First-principles data

We ran PET-MAD-S 1.6 (machine-learned potential) on Cu2SnWO6 (R-3) (remark: without LO-TO splitting) and found that its highest Γ-point phonon frequency is 772 1/cm.
We ran PBE+D3 on ordered Ga₀.₅Al₀.₅Sb (R3m, rhombohedral) ((0001) in-plane biaxial strain of +1%) and found that its strain energy per atom is 2.034 meV per atom and its mean in-plane stress (negative in compression) is 1.090 GPa.
When NbSSe (P3̄m1, trigonal) is calculated with optB88-vdW, the computed energy gap is 0.00 eV.
We ran GLLB-SC on Ba₂TiSnO₆ (Amm2, orthorhombic) (remark: doubtful) and found that its directionally averaged hole effective mass (harmonic mean) is 1.423 mₑ.
When Co₄MgGe (P6̄m2, hexagonal) (at p = 5 GPa) is calculated with GGA-PBE, the relative volume change is -3.272 %.
When Cd4SSeTe2 (P3m1) is calculated with B3LYP, the computed energy gap is 1.15 eV.
We ran PET-OMat-S (machine-learned potential) on CuAu-I ordered In₀.₅Ga₀.₅As (P4̄m2, tetragonal) (uniaxial [110] strain of +1%) and found that its min. optical phonon freq. at Γ (imag. as negative) is 54.42 1/cm.
We ran MS2 on HfWSi₄ (F222, orthorhombic) and found that its average volume per atom is 14.5 Å³/atom.
We ran WC on Ni2AlSe2 (I4/mmm) and found that its electronic DOS in a window of about ±0.2 eV centered on the Fermi energy is 1.032 states/eV per atom.
When ordered Cd₀.₂₅Zn₀.₇₅Se (Amm2, orthorhombic) is calculated with GGA-PBEsol, the min. optical phonon freq. at Γ (imag. as negative) is 21.45 1/cm.
When HfZr₂VTe₈ (P3m1, trigonal) is calculated with PET-OMat-S (machine-learned potential) (remark: doubtful: it includes the strain energy of another functional's geometry), the formation energy is -0.71 eV/atom.
We ran MACE-MPA-0 (machine-learned potential) on Re₃Co₃Pt₂ (P6̄m2, hexagonal) (shear strain of +2.25% between the [112̄0] and [0001] directions) and found that its strain energy per atom is 2.061 meV per atom and its shear stress is 2.169 GPa.